## SrRu4Ge6 (I-42m)
r2SCAN results
shortest Ru–Ge bond length: 2.38 Å
shortest Sr–Ru bond length: 3.21 Å

## YNiAl5 (P4/mmm)
r2SCAN results
shortest Ni–Al bond length: 2.47 Å
shortest Al–Al bond length: 2.61 Å
shortest Y–Al bond length: 2.97 Å